Simulation summary

r²SCAN on HSE06 geometries gives N on O's site next to N on O's site in HfO2 (Pca21) (charge +3, spin 1/2, on the O site with 3 Hf at a mean 2.10 Å and the O site with 4 Hf at a mean 2.18 Å, about C1 symmetry, nucleus: Hf with 6 O at 1.96 to 2.35 Å and 2 N at 2.21 to 2.70 Å, 2.7 Å from the atom with the most spin) (remark: the electron may be partly the host's own) a Voronoi atomic spin population ρ of 0.032 electrons.
PBEsol on HSE06 geometries gives a nickel atom occupying a silicon lattice site in zinc-blende SiGe (F-43m, #216) (an ordered alloy, charge -2, spin 1, about C3v symmetry, nucleus: Ge with 1 Ni at 2.33 Å and 3 Si at 2.39 to 2.41 Å, 2.33 Å from the atom with the most spin, mean of 3 alike) (remark: not a gapped ground state in this method) a Voronoi atomic spin population ρ of 0.141 electrons.
HSE06 hybrid DFT predicts that a beryllium atom occupying a silicon lattice site in 3C-carborundum (F-43m, #216) (3C polytype, charge -1, spin 1/2, about C3v symmetry, nucleus: Si with 4 C at 1.88 to 1.89 Å, 3.47 Å from the atom with the most spin, mean of 3 alike) has a Voronoi atomic spin population ρ of -0.001 electrons and a net p-electron spin within the atom's projector augmented-wave sphere of -0.001 electrons.
PBEsol on HSE06 geometries gives a bismuth substitutional adjacent to a carbon substitutional in c-elemental silicon (charge 0, spin 1/2, about C3v symmetry, nucleus: Si with 4 Si at 2.35 to 2.36 Å, 3.45 Å from the atom with the most spin, mean of 3 alike) a Voronoi atomic spin population ρ of 0.013 electrons.
r²SCAN on HSE06 geometries predicts that a lanthanum atom occupying a hafnium lattice site adjacent to hydrogen at an interstitial site in zircon-type hafnium orthosilicate (charge -1, spin 1/2, about C1 symmetry, nucleus: Hf with 8 O at 2.10 to 2.40 Å, 4.07 Å from the atom with the most spin) (remark: this charge is never the stable one) has a Voronoi atomic spin population ρ of 0.011 electrons.
HSE06 hybrid DFT predicts that Hf on Al's site next to Y on Al's site in wurtzite AlN (P63mc) (charge -1, spin 1, about Cs symmetry, nucleus: Al with 4 N at 1.82 to 1.90 Å, 5.47 Å from the atom with the most spin, mean of 2 alike) has a Voronoi atomic spin population ρ of 0.008 electrons, a s contribution to the site's PAW-sphere spin magnetisation of 0.003 electrons, a net p-electron spin within the atom's projector augmented-wave sphere of 0.003 electrons and a d-orbital spin population in the atom's PAW sphere of 0.001 electrons.
HSE06 hybrid DFT predicts that an aluminum atom occupying a lanthanum lattice site adjacent to an oxygen self-interstitial in A-type lanthanum(III) oxide (charge +1, spin 1/2, about C1 symmetry, nucleus: La with 8 O at 2.31 to 2.97 Å, 2.97 Å from the atom with the most spin) has a Voronoi atomic spin population ρ of -0.003 electrons, a net p-electron spin within the atom's projector augmented-wave sphere of -0.001 electrons and a d-orbital spin population in the atom's PAW sphere of -0.002 electrons.
r²SCAN on HSE06 geometries predicts that a magnesium atom occupying a hafnium lattice site adjacent to a strontium atom occupying a hafnium lattice site in HfZrO₄ (hafnium zirconate) (Pc, #7) (polar orthorhombic phase, Hf and Zr in alternate (001) planes, charge -1, spin 1/2, about C1 symmetry, nucleus: Hf with 7 O at 2.05 to 2.27 Å, 4.56 Å from the atom with the most spin) (remark: this charge is never the stable one) has a Voronoi atomic spin population ρ of 0.000 electrons.